Computed values

orthorhombic cadmium diphosphide, -1% biaxial strain in the (100) plane by PBEsol -> effective mass of electrons 0.49 mₑ
CuF2O3W in P2_1/m, at 8 GPa by PBEsol -> V/N 11.6 Å3/atom
BiPdPt2Te in P2_1/m by WC (remark: doubtful: the cells may differ in a second way, such as a distortion that only some of them made, so their differences needn't come from the stated change) -> near-Fermi-level density of states (DOS, window half-width ≈ 0.2 eV) 0.529 states/eV per atom
BaMgZn2 in R3m by PBEsol -> lowest zone-centre optic mode frequency (negative when imaginary) 64.84 cm^-1